[r2SCAN] Eu3Ga2O7 in I4/mmm: maximum local magnetic moment = 6.43 μ_B, net magnetization = 1.53 T, modulus of the electron spin polarization P(EF) = 100 %, energy of the lowest non-ferromagnetic order relative to the ferromagnetic state = 9 meV per magnetic atom